Calculated properties

SnAgF$_{5}$ (space group C2/c) by DFT-r2SCAN -> rate of change of the band gap with pressure 186 meV/GPa, theoretical change in band gap per unit volumetric strain -1.39 eV, theoretical dE_g^dir/d ln V -1.39 eV, modulus of hydrostatic compression 7.5 GPa